Computed values

Q: What does SevenNet-0 (machine-learned potential) give for Ba2TlReO6 [Fm-3m, #225]?
A: The C11 is 124.1 GPa, the C12 is 27.09 GPa and the C44 is -13.74 GPa.

Q: What does SevenNet-0 (machine-learned potential) give for Li6CdTl5 [P3m1]?
A: The C11 is 35.75 GPa, the C12 is 18.26 GPa, the C13 is 20.88 GPa, the C33 is 37.11 GPa and the C44 is 5.18 GPa.

Task: estimate the DFT (r2SCAN) result for InZnH3 [Pm-3m, #221] (remark: doubtful: the cell is unstable against strain in DFT).
Answer: C11 34.88 GPa, C12 63.39 GPa and C44 36.15 GPa

Task: estimate the SevenNet-l3i5 (machine-learned potential) result for NiCu2 [Fm-3m].
Answer: C11 129.8 GPa, C12 134.8 GPa and C44 2.67 GPa

Task: estimate the DFT-PBE result for InAuO [P4/mmm, #123] (remark: doubtful: the cell is unstable against strain in DFT).
Answer: C11 73.89 GPa, C12 87.34 GPa, C13 76.19 GPa, C33 84.96 GPa and C44 -4.04 GPa

Task: estimate the MACE-MPA-0 (machine-learned potential) result for Nb3TiO8 [P-43m, #215].
Answer: C11 319.8 GPa, C12 185.9 GPa and C44 -81.33 GPa

Task: estimate the PET-MAD-S 1.6 (machine-learned potential) result for LiAlPI [P63mc, #186].
Answer: C11 25.64 GPa, C12 37.73 GPa, C13 6.22 GPa, C33 43.84 GPa and C44 3.99 GPa

Task: estimate the MACE-MPA-0 (machine-learned potential) result for IrCu5 [R-3m, #166].
Answer: C11 266.5 GPa, C12 123.4 GPa, C13 20.20 GPa, C33 318.3 GPa and C44 -32.97 GPa

Q: What does PET-OMat-S (machine-learned potential) give for Ru2Cu [Fm-3m, #225] (remark: doubtful: the cell is unstable against strain in DFT)?
A: The C11 is 186.0 GPa, the C12 is 219.5 GPa and the C44 is -91.02 GPa.

Q: What does PET-OMat-S (machine-learned potential) give for AuBiS2 [P3m1, #156]?
A: The C11 is 43.94 GPa, the C12 is 73.02 GPa, the C13 is 19.36 GPa, the C33 is 28.74 GPa and the C44 is -0.04 GPa.

Q: What does SevenNet-0+D3(BJ) (machine-learned potential) give for SnZnO2 [P4mm, #99] (remark: doubtful: it relaxed to a cell whose proportions differ from the given one's by over 8%)?
A: The C11 is 82.09 GPa, the C12 is 61.21 GPa, the C13 is 8.39 GPa, the C33 is 34.28 GPa and the C44 is -3.62 GPa.

Q: What does rigid-ion Morse (force field) give for BaFe2SnO6 [P4/mmm, #123]?
A: The C11 is 208.0 GPa, the C12 is 181.8 GPa, the C13 is 95.49 GPa, the C33 is 297.4 GPa and the C44 is -127.1 GPa.

Q: What does PET-OMat-S (machine-learned potential) give for rocksalt vanadium monohydride [Fm-3m, #225] (remark: doubtful: the cell is unstable against strain in DFT)?
A: The C11 is 162.4 GPa, the C12 is 193.1 GPa and the C44 is -30.89 GPa.

Task: estimate the MACE-MPA-0+D3(BJ) (machine-learned potential) result for LaScTe3 [P3m1, #156] (remark: doubtful: it relaxed to a cell whose proportions differ from the given one's by over 8%).
Answer: C11 49.15 GPa, C12 39.97 GPa, C13 30.87 GPa, C33 29.41 GPa and C44 9.83 GPa

Q: What does MACE-MPA-0 (machine-learned potential) give for CoNiCuAl [P4mm, #99]?
A: The C11 is 150.0 GPa, the C12 is 176.0 GPa, the C13 is 141.4 GPa, the C33 is 192.4 GPa and the C44 is 104.8 GPa.

Task: estimate the SevenNet-l3i5 (machine-learned potential) result for ZrSiC2 [P3m1, #156].
Answer: C11 236.0 GPa, C12 91.10 GPa, C13 86.13 GPa, C33 297.2 GPa and C44 -56.86 GPa